First-principles data

r2SCAN+D4 gives the (11-20) surface of CsO3Br in R3m (12.9 Å film) an electron affinity of 2.18 eV.
DFT (LDA) predicts that a (010) slab of CsInBr3 in P-1, #2 (7.5 Å thick) has an electron affinity of 3.13 eV.
DFT-HSE06 gives a (100) slab of CuNb2O6 in P-1, #2 (7.3 Å thick) (remark: not the ground state) an electron affinity of 4.29 eV.
rev-vdW-DF2 predicts that a 2D form of BiSb3Te6 in Pm, #6 (2-layer) has an electron affinity of 4.60 eV.